Simulation summary

tetragonal Ca4PdPt3 (space group P4/mmm)
functional: DFT (r2SCAN)
states at the Fermi level per eV per atom of its element (Ca 3d): 0.13
states at the Fermi level per eV per atom of its element (Pd 4d): 0.12
states at the Fermi level per eV per atom of its element (Pt 5d): 0.12

orthorhombic MnAl (space group Pmma)
functional: DFT (r2SCAN)
states at the Fermi level per eV per atom of its element (Mn 3d): 0.69
states at the Fermi level per eV per atom of its element (Al 3p): 0.13

rhombohedral Ni2MnSnO6 (space group R3)
functional: r2SCAN+U shifted to the HSE06 gap
refractive index at 589 nm (across c): 2.53
refractive index at 589 nm (along c): 2.55

tetragonal Y2Cu3Ga4Al (space group P-4m2)
functional: DFT (r2SCAN)
calculated band gap: 0.00 eV